Simulation summary

| formula | case | functional | remark | ²⁹Si Fermi contact term [MHz] | anisotropic HF interaction constant b for ²⁹Si (defined by A∥ = a + 2b) [MHz] |
|---|---|---|---|---|---|
| 4H-SiC | defect pair of a silicon-on-carbon antisite and nitrogen on the carbon site, 4H polytype, charge 0, spin 1/2, on the hexagonal site of C and the quasi-cubic site of C, about Cs symmetry, nucleus: Si with 3 C at 1.87 to 1.90 Å and 1 N at 1.88 Å, 2.78 Å from the atom with the most spin | PBEsol on HSE06 geometries | this charge is never the stable one; the isotropic part lacks core polarization | -14.2 | -6.13 |